PBE+D3(BJ) predicts that an isolated sheet of Pt4Se7Te in Cm (2 ML) has a density of states N(E) averaged over approximately E_F ± 0.2 eV of 0.225 states/eV per atom.
DFT (PBEsol) gives a thin (001)-oriented layer of WMo (≈13-Å-thick layer, film plane {110} in the underlying cubic frame, outermost Mo exchanged for Ta) (remark: doubtful: the average over energy may be far from the value at the Fermi level itself, and can even change the other way) a density of states N(E) averaged over approximately E_F ± 0.2 eV of 0.705 states/eV per atom.
DFT (PBEsol) predicts that CoNiSi2 in Pmn2_1 has a density of states N(E) averaged over approximately E_F ± 0.2 eV of 0.314 states/eV per atom.
DFT (PBE) gives Heusler MnCo2Si (remark: doubtful) a density of states N(E) averaged over approximately E_F ± 0.2 eV of 0.288 states/eV per atom and a spin polarisation of the electronic states near the Fermi level of 98.51 %.